4H-SiC [P63mc], B on C's site next to a vacancy of Si, on the hexagonal site of Si and the quasi-cubic site of C, net spin 1 μB at charge +2 and 0 μB at charge +1, in a metastable form at charge +1
functional: HISS + one-dimensional multiphonon theory with HSE06 coupling
remark: it has rearranged away from the named sites; a lower state was found; one charge is never the lowest (negative U); the same atoms are lower as another defect; other routes probably dominate; such values missed their lab check badly, and real capture can be far faster
direct multiphonon-emission cross section for conduction-band electron capture at room temperature, q = +2: 1.2e-21 cm²

the gas-phase reaction HfI4 + SiCl(OSiH3)3 → HfClI3 + SiI(OSiH3)3, second reactant: a molecular model of a chloride; surface modeled: silica
functional: transition-state theory with Eckart tunneling on ωB97M-V//ωB97X-D3(BJ)
remark: not checked against measurements; another of the model's groups binds in the highest saddle, which may lie too low
log10 of the per-collision reaction probability at 100 °C in the high-pressure limit: -15.8
log10 of the per-collision reaction probability at 200 °C in the high-pressure limit: -14.0
log10 of the per-collision reaction probability at 300 °C in the high-pressure limit: -12.8
log10 of the per-collision reaction probability at 400 °C in the high-pressure limit: -11.9

InP [F-43m], interstitial Cu at the P core of the 90° Shockley partial, Burgers vector 1/6⟨112⟩, line along ⟨110⟩, glide plane (111), core structure: glide set, with the double-period reconstruction, one defect per 16.7 Å of line
functional: HSE06 on r²SCAN geometries
remark: the same calculation in r2SCAN missed its lab check in Si; includes the potential of a charged line, which depends on the cell
binding energy to the dislocation (positive = attractive) for a mid-gap Fermi level, charge state -1 at the core and +1 in the bulk: 0.25 eV
Eb to the dislocation (q = +1, Eb > 0 attractive): 0.06 eV

the gas-phase oxidative addition IrH(PF3)3 + NH3 → IrH2(NH2)(PF3)3
functional: ωB97X-D3(BJ)
ΔS‡ (298 K, 1 bar, singlet path, vs. separated reactants): -156.5 J/(mol K)
ZPE contribution to ΔH‡ relative to the separated reactants on the singlet surface: -2.3 kJ mol⁻¹

layered hexagonal AlN alloyed with Sr and Si (4.17% and 4.17% of the cation sublattice, respectively), flat layers imposed, stress-free, one quasi-random Al44Sr2Si2N48 cell
functional: LDA
remark: not checked against measurements
relative energy (wurtzite phase = 0): 240.9 meV per formula unit

cubic scandium(III) oxide, Sc-vacancy-assisted migration of Sc-site Ca, path: the lowest for long-range travel, charge -4
functional: PBEsol
remark: the pair may not be bound; a rival form or path lies close; not checked against measurements
ΔP_min, lowest principal value of the transition-state elastic dipole tensor less the orientational average of the ground-state one (P > 0 for expansion): -7.3 eV
middle eigenvalue of ΔP = P_saddle − ⟨P_ground state⟩, with ⟨ ⟩ the average over orientations (positive for lattice expansion): 3.6 eV
max. principal value of the migration dipole tensor, transition state minus orientational average of the ground state (> 0 for expansion): 6.2 eV

Br-covered Pd(111) at a coverage of 3.8 Br atoms/nm², starting from the clean surface, reaction Br(g) → Br(surface), 0.79 nm² cell
functional: r²SCAN+rVV10
remark: this method missed its lab check; its electronic state is in doubt; r2SCAN+rVV10's magnetism here may be an artefact
average reaction energy from zero to this coverage: -3.30 eV

MgO [Fm-3m], B on Mg's site next to Na on Mg's site, charge -1, spin 1/2, about Cs symmetry, nucleus: O with 1 B at 1.57 Å and 5 Mg at 2.08 to 2.32 Å, 1.57 Å from the atom with the most spin
functional: HSE06
¹⁷O A-tensor eigenvalue of smallest magnitude: -61.8 MHz
oxygen-17 hyperfine interaction tensor eigenvalue with the middle absolute value: -61.9 MHz
¹⁷O HFC principal value Aii (greatest in magnitude): -78.4 MHz
core spin-polarisation contribution to A_iso(¹⁷O): 2.37 MHz

bare (111)-oriented platinum surface, ordered monolayer of the carboxylic acid C13H26O2 (R-COOH → RCOO* + ½ H2, R = dodecyl), 4.28 molecules per nm², 2 per cell
functional: rev-vdW-DF2
remark: this kind of calculation missed its lab check; such changes were mostly too negative
overlayer-induced change in work function ΔW: -2.08 eV

amorphous phase of In-Ga-Zn-O with 1:2:1 cation stoichiometry, O atom (bonded to 3 In and 1 Zn; 3.93 Å from the defect) at an O vacancy with one H 2.3 Å away (charge -1; as H on metal; the missing O was bonded to 1 In, 2 Ga and 1 Zn; the metals nearest to the vacant site are Ga at 1.6 Å, In at 1.7 Å, Ga at 2.5 Å, Zn at 2.6 Å and In at 3.7 Å)
functional: LAK on r²SCAN geometries
remark: such values missed their lab check; a learned potential made the glass; metals trap two of the electrons, and in HSE06 such forms are almost never as stable as charge +1
¹⁷O quadrupole coupling C_Q (eQV_zz/h): -2.01 MHz

diamond cubic Si [Fd-3m], C on Si's site next to interstitial F, net spin 1 μB at charge 0 and 0 μB at charge -1, in a metastable form at charge -1
functional: DD-r²SCAN
remark: one charge is never the lowest (negative U); one charge would lose its carrier to a band; such values missed their lab check
E_opt (vertical), electron photoionization to the conduction band from charge -1: 0.18 eV
classical (Franck-Condon) emission energy for radiative hole capture at charge -1: 0.96 eV

β-phase Si3N4 (0001) surface functionalized with NH2 at 6.0 groups/nm² and NH at 6.0 groups/nm², etch step (*N)SiF3 + HCl(g) + NH3(g) → *NH + NH3(g) + SiClF3(g) (HCl breaking the last Si-N back bond, with NH3 as the proton's relay; once the site has reacted with 2 HF), 1.50 nm² cell
functional: rev-vdW-DF2//r²SCAN+rVV10
remark: r2SCAN+rVV10 missed its lab check on barriers; a higher saddle may lie on the way; a proton is already shared or passed in the adsorbed state
Ea (from the adsorbed state): 1.24 eV
maximum energy increase from any state to any later state along the reaction path, counting desorption: 1.52 eV

Nb on W's site beside P on S's site in free-standing monolayer 2H-WS2
functional: HSE06
remark: such sites, shapes and spins missed their lab check
d(P–W) to the nearest neighbour at q = -1: 2.39 Å
net atomic charge of P from Bader analysis, charge state -1: -0.58 e
total magnetic moment (spin only) in charge state -2: 0.0 Bohr magnetons
d(Nb–S) to the nearest neighbour at q = -2: 2.44 Å
net atomic charge of Nb from Bader analysis, charge state -2: 1.61 e
d(P–W) to the nearest neighbour at q = -2: 2.44 Å

In on Al's site near the interface of Al2O3 on As-terminated In0.5Ga0.5As(001), 5.1 Å into the amorphous Al2O3 from interface 1, the upper As-terminated (001) face of In0.5Ga0.5As against Al2O3, at a site bonded to 5 O
functional: TASK
remark: one site in one model; shallow levels aren't counted; includes a wider rearrangement of the stack
stable charge state at the VBM of In0.5Ga0.5As: 0.00 e
stable charge state for the Fermi level at the In0.5Ga0.5As conduction band minimum: -2 e

quartz (silicon(IV) oxide) [P3221], pair made of an O vacancy and a substitutional Zr impurity at the Si site (VO–ZrSi), net spin 0 μB at charge 0 and 1 μB at charge -1
functional: DD-r²SCAN
remark: from an extrapolated curve; such barriers missed their lab check, and real ones can be far lower
height of the crossing point above the initial-state minimum in the configuration coordinate diagram, electron capture at q = 0: 0.25 eV

NiSi (nickel monosilicide) [Pnma], interstitial-substitutional H-O pair, with O replacing Ni and displaced from the ideal lattice site,, MnP type structure, 96-site supercell, 4.38 Å apart, sharing no host neighbours, H beside 3 Ni and 2 Si, O beside 3 Si
functional: PBEsol on rescaled r²SCAN geometries
remark: not checked against measurements; may include binding to the vacancy beside O
E_bind (> 0 attractive, < 0 repulsive): 0.026 eV

amorphous phase of In-Ga-Zn-O with 3:1:2 cation stoichiometry, In atom (bonded to 5 O; 3.41 Å from the defect) at interstitial H (charge +1; as a hydroxyl; nearest metals In at 2.5 Å, Ga at 2.5 Å, In at 2.6 Å, In at 2.7 Å and Zn at 2.8 Å)
functional: r²SCAN
remark: not checked against measurements; a learned potential made the glass; without the cell's charged background, about 0.2 eV higher per unit of positive charge; with the core hole its sign may differ
In 1s binding energy shift without final-state effects, relative to the In average in the defect-free film: 0.30 eV
initial-state contribution to the In 1s binding energy shift, referenced to the same atom with no defect present: -0.03 eV

polar orthorhombic (Pca21) Hf0.5Zr0.5O2 with Sr on 3.12% of the cation sites and compensating vacancies on 1.56% of the O sites, (111) film at -2% biaxial strain, one quasi-random Zr16Hf15SrO63 cell, uniform polarization reversal with oxygen crossing the cation planes, through Pbcm
functional: LDA
remark: not checked against measurements
activation barrier for ferroelectric switching: 128.1 meV per formula unit
energy of the switched state referenced to the as-built state, dopants staying on the same sites: -0.8 meV per formula unit
c-axis spontaneous polarization, half the polarization change on switching: 63.2 μC cm⁻²

amorphous In-Ga-Zn oxide (In:Ga:Zn = 2:1:1), Zn atom (neighbours O at 1.89, 1.91 and 2.06 Å; H at 1.66 Å; nearest metal In at 2.88 Å; 1.66 Å from the defect) at an O vacancy with one H 3.4 Å away (charge -1; as H on metal; the missing O was bonded to 3 In and 1 Zn; the metals nearest to the vacant site are Ga at 1.6 Å, In at 1.7 Å, In at 2.4 Å, Zn at 3.0 Å and In at 3.6 Å)
functional: LAK ΔSCF on r²SCAN geometries
remark: not checked against measurements; a learned potential made the glass; metals trap two of the electrons, and in HSE06 such forms are almost never as stable as charge +1; without the cell's charged background, about 0.2 eV higher per unit of positive charge
Zn 2p XPS binding energy shift vs. the mean over Zn atoms in the defect-free film: 0.00 eV

α-aluminium oxide, interstitial Ta (Ta_i), charge -1, spin 1, about C1 symmetry, nucleus: O with 3 Al at 1.86 to 1.94 Å and 1 Ta at 2.14 Å, 2.14 Å from the atom with the most spin
functional: HSE06
remark: this charge is never the stable one; the ground state is unsure
¹⁷O A-tensor eigenvalue of smallest magnitude: 4.07 MHz
oxygen-17 hyperfine interaction tensor eigenvalue with the middle absolute value: -4.14 MHz
¹⁷O HFC principal value Aii (greatest in magnitude): -6.22 MHz
core spin-polarisation contribution to A_iso(¹⁷O): 3.48 MHz

decomposition of MoO2Br* into MoO2* and Br* over the Mo/Si-terminated (110) facet of MoSi2 in its tetragonal phase
functional: r²SCAN+rVV10//rev-vdW-DF2
remark: the same calculation in rev-vdW-DF2 missed its lab check; no saddle, and the path may rise further
activation energy along the proposed path, from the adsorbed reactant: 0.18 eV

monoclinic HfO2 [P21/c], Pd on Hf's site, charge +2, spin 1, about C1 symmetry, nucleus: Hf with 7 O at 2.02 to 2.28 Å, 4.11 Å from the atom with the most spin
functional: DD-PBE0 on HSE06 geometries
remark: hardly checked against measurements for such a metal; the isotropic part lacks core polarization
Hf-177 isotropic HFCC: -9.27 MHz
¹⁷⁷Hf anisotropic hyperfine parameter b (A∥ = a + 2b): -0.30 MHz

P in place of Si at the coincidence heterointerface of tetragonal MoSi2(110) and pure Ti(0001), one solute atom per 0.71 nm², matched at 4:9 surface cells, rotated by 0.1°, Ti strained by 2.8% and 2.5%
functional: r²SCAN
remark: not checked against measurements; an idealized interface, with no sites tried inside the Ti; a lower structure may exist; a lower, rearranged form isn't counted
solute segregation energy to the energetically preferred site from a substitutional site in bulk MoSi2 (negative if bound): -0.84 eV

rhombohedral perovskite lanthanum aluminum oxide, pair made of a substitutional Mg impurity at the Al site and a substitutional Ca impurity at the La site (MgAl–CaLa), charge 0
functional: r²SCAN
remark: such values missed their lab check
initial-state shift in O 1s core-electron binding energy (ΔCEBE) from its perfect-crystal value, for a single atom 1.6 Å from the defect center: -0.48 eV
initial-state shift in O 1s core-electron binding energy (ΔCEBE) from its perfect-crystal value, for a single atom 1.7 Å from the defect center: 2.96 eV
initial-state shift in O 1s core-electron binding energy (ΔCEBE) from its perfect-crystal value, for a single atom 1.9 Å from the defect center: -0.56 eV
initial-state shift in O 1s core-electron binding energy (ΔCEBE) from its perfect-crystal value, for a single atom 2.4 Å from the defect center: 2.94 eV
initial-state shift in O 1s core-electron binding energy (ΔCEBE) from its perfect-crystal value, for a single atom 2.9 Å from the defect center: -0.19 eV
initial-state shift in O 1s core-electron binding energy (ΔCEBE) from its perfect-crystal value, for a single atom 3.0 Å from the defect center: -0.13 eV

Janus monolayer of SnS-type Pb2SeTe with the PbSe half above and the PbTe half below, relaxed from a polar start
functional: r²SCAN
remark: not checked against measurements
in-plane lattice constant along armchair: 4.602 Å
lattice constant along the zigzag direction: 4.504 Å
thickness d (outermost atomic plane to outermost atomic plane): 3.01 Å
armchair component of the polar cation displacement: 0.201 Å
in-plane polarization P_2D: 143 pC/m
change in electrostatic potential from the vacuum below to the vacuum above: 0.141 V

polar orthorhombic (Pca21) Hf0.5Zr0.5O2 with Li on 6.25% of the cation sites and compensating vacancies on 4.69% of the O sites, stress-free, one quasi-random Hf15Zr15Li2O61 cell, single domain, axis 1 the long one and 3 along the polarization as counted from fluorite
functional: PBEsol
remark: not checked against measurements; the polar phase is strongly distorted
C44: 62 GPa
C55: 58 GPa
C66: 77 GPa

reaction H2O* → OH* + H* on Ru(10-15) precovered with 0.6 p-cymene per nm², 1.69 nm² cell, cymene: p-cymene
functional: r²SCAN+rVV10//rev-vdW-DF2
remark: the same calculation in rev-vdW-DF2 missed its lab check on clean surfaces' barriers; the search may have missed a lower arrangement of the layer; any barrier to entering the layer is left out
ETS relative to the gas-phase reactant: -0.23 eV

adsorbed iron cluster of 4 atoms on clean AlN(10-10), lowest form found, unreacted with the surface
functional: r²SCAN+rVV10
remark: this method missed its lab check; the flat form isn't level
energy gain per atom on clustering of isolated adatoms (positive if clustering is favourable): 0.69 eV
detachment energy of one atom to an isolated adatom: 1.10 eV
energy per atom above the bulk-metal reference: 1.47 eV
cohesive energy per atom of the adsorbed cluster, including its bonding to the surface, vs. free atoms (positive = bound): 3.41 eV
splitting energy into 2-atom + 2-atom adsorbed clusters: 1.24 eV

hydroxylated hexagonal La2O3(0001) surface with 10.0 OH/nm², band of the bend of OH bonded to three La (the 4th highest in wavenumber of 4 such; one mode per cell) at the reacting site after the step O-H* + O-HfCl3* → (O)2HfCl2* + HCl (earlier: HfCl4 binds at O-H and loses Cl as HCl), 1.2 nm² cell
functional: r²SCAN+rVV10
remark: not checked against measurements; one of several forms of this termination; the product may have lower forms; less sure, as it couples to atoms that were held
per-cell infrared absorption intensity for light polarized normal to the surface: 9.4 km/mol

ligand substitution reaction of [Ba(H2O)9]²⁺ with C6H5O7³⁻ that produces [Ba(C6H5O7)(H2O)5]⁻ and 4 H2O in aqueous medium, ligand, in any protonation state: citrate
functional: r²SCAN-D4/SMD//B3LYP-D4 with 12 explicit outer waters
remark: the same calculation in ωB97M-V/SMD missed its lab check; the method's mean absolute error on like measurements is 2.9 log units
log10 of the stability constant at 25 °C: 7.1

grain-boundary diffusion of Hf along the Σ11 (113)[1-10] symmetric tilt boundary of fcc Cu
functional: PBEsol
remark: the same calculation in r2SCAN missed its lab check
activation energy for diffusion along [1-10] (including any defect formation energy): 1.52 eV
activation energy for diffusion along [33-2] (including any defect formation energy): 1.79 eV
minimum activation energy over directions, referenced to bulk diffusion: -0.23 eV
activation energy in the easiest direction minus the bulk value, plus the segregation energy: -0.63 eV

RhSi [Pnma], Ir on Rh's site
functional: PBEsol on r²SCAN geometries
remark: not checked against measurements
dissolution energy of Ir with elemental bulk Ir and Rh as reference states: 0.25 eV